With B2GP-PLYP-D3(BJ)//ωB97X-D3(BJ), we obtain for the gas-phase electron–MoHF₃ collision process yielding the MoHF₂⁺ fragment ion, a neutral F atom and 2 free electrons (remark: not checked against measurements) a thermochemical threshold energy at 0 K of 14.18 eV.

Calculations on dissociative electron ionisation of an isolated SnOBr₂ molecule giving neutral SnBr₂, O⁺ and 2 outgoing electrons with PBE0-D3(BJ)//ωB97X-D3(BJ) (remark: not checked against measurements) yield a thermochemical threshold energy at 0 K of 16.10 eV.

Calculations on the gas-phase dissociative electron attachment e⁻ + ZnMe(OEt) → ZnMe⁻ + OEt with r2SCAN-D4//ωB97X-D3(BJ) (remark: not checked against measurements; a structure keeps a stray imaginary mode) yield a thermochemical threshold energy at 0 K of 2.80 eV.

Calculations on the gas-phase dissociative electron attachment e⁻ + TaCl2(NMe2) → TaCl2 + NMe2⁻ with r2SCAN-D4//ωB97X-D3(BJ) (remark: not checked against measurements; a ground state's spin is unsure) yield a thermochemical threshold energy at 0 K of 3.51 eV.

With B2GP-PLYP-D3(BJ)//ωB97X-D3(BJ), we obtain for the loss of Cl⁻ from SnCl₄(OH₂) on gas-phase electron attachment to leave neutral SnCl₃(OH₂) (remark: not checked against measurements) a thermochemical threshold energy at 0 K of -0.11 eV.

With PBE0-D3(BJ)//ωB97X-D3(BJ), we obtain for the loss of Br⁻ from Si₂Br₆ on gas-phase electron attachment to leave neutral SiBr₃SiBr₂ (parent molecule: hexabromodisilane) (remark: not checked against measurements) a thermochemical threshold energy at 0 K of 0.44 eV.

With B2GP-PLYP-D3(BJ)//ωB97X-D3(BJ), we obtain for the formation of the CF₃CHCF₃⁺/H⁻ ion pair (cation rearranged) in electron collisions with free CF₃CH₂CF₃ molecules (parent molecule: 1,1,1,3,3,3-hexafluoropropane) (remark: not checked against measurements) a thermochemical threshold energy at 0 K of 13.27 eV.

Calculations on the gas-phase dissociative ionization e⁻ + Al(nPr)Cl2 → AlCl2 + nPr⁺ (rearranged) + 2 e⁻ with PBE0-D3(BJ)//ωB97X-D3(BJ) (remark: not checked against measurements) yield a thermochemical threshold energy at 0 K of 10.42 eV.